Simulation summary

Crystal  Symmetry  System  Method  Result
PbAlS₂F  P4/mmm, no. 123  applied [001]–[100] shear of +4.5%  PET-MAD-S 1.6 (machine-learned potential)  energy relative to the unstrained cell 6.442 meV/atom; shear stress 2.624 GPa
MoSTe  P3m1, no. 156  (0001)-plane biaxial strain: -1%  rVV10  energy relative to the unstrained cell 2.519 meV/atom; mean in-plane stress, positive in tension -1.848 GPa